Compound, Symmetry, System, Theory, VBM depth below vacuum [eV]
ordered Mg0.2Hg0.8Se, "I-4m2, no. 119", "(100) surface, 6.5 Å film", N12-SX, 5.5